amorphous In-Ga mixed oxide with a molar In-to-Ga ratio of 2:1, O atom (neighbours Ga at 1.95 Å (which has 4 O), In at 2.23 Å (6 O), In at 2.24 Å (5 O), In at 2.35 Å (6 O); 2.42 Å from the defect) at an O vacancy (charge 0; the missing O was bonded to 2 In and 1 Ga; nearest metals In at 1.9 Å, In at 2.1 Å, Ga at 2.2 Å, In at 3.6 Å and In at 3.6 Å) by DFT-r2SCAN (remark: such values missed their lab check; a learned potential made the glass; it may ionize in a larger cell) → quadrupole coupling C_Q of ¹⁷O -2.39 MHz, field-gradient asymmetry η 0.84
amorphous In-Ga mixed oxide with a molar In-to-Ga ratio of 1:2, O atom (bonded to 1 In and 3 Ga at 1.86 to 2.45 Å), defect-free, melt-quenched sample 5 by r2SCAN with semicore states (remark: such values missed their lab check; a learned potential made the glass; the sign means little, as η is near 1) → quadrupole coupling C_Q of ¹⁷O -2.59 MHz
a-InGaZnO (In:Ga:Zn = 1:4:1), O atom (bonded to 3 Ga at 1.83 to 1.93 Å), defect-free, melt-quenched sample 7 by r2SCAN with semicore states (remark: such values missed their lab check; a learned potential made the glass) → quadrupole coupling C_Q of ¹⁷O 6.12 MHz
a-InGaZnO (In:Ga:Zn = 1:2:1), O atom (bonded to 1 In, 1 Ga and 1 Zn at 1.84 to 2.10 Å), defect-free, melt-quenched sample 8 by LAK on r2SCAN geometries (remark: such values missed their lab check; a learned potential made the glass) → quadrupole coupling C_Q of ¹⁷O 4.50 MHz